Compound & Symmetry & System & Functional & Calculated band gap [eV] \\
\hline
cubic K₂TlBiCl₆ & #225 & - & HSE06@PBE & 2.35 \\
monoclinic ordered Mg₀.₂₅Cd₀.₇₅Te & #8 & - & r²SCAN+rVV10 & 1.65 \\
NaSrTa2O6 & Cmmm & +2% biaxial strain in the (001) plane, other dimensions held & DFT-LDA & 0.00 \\
monoclinic ordered Cd₀.₅Zn₀.₅Se₀.₅Te₀.₅ & #6 & under biaxial strain of -2% in the (001) plane & HSE06@PBE & 1.34 \\
trigonal ZrTa₃Nb₄N₈ & #156 & - & WC & 0.00 \\
monoclinic ordered GeS₀.₅Te₀.₅ & #8 & +2% biaxial strain parallel to (001), zero out-of-plane strain & PBE0 & 1.30 \\
monoclinic PbGeCO₆ & #3 & at 7.5 GPa & HSE & 2.37 \\
Ru2IrAg & Pmm2 & - & GGA-PBEsol & 0.00 \\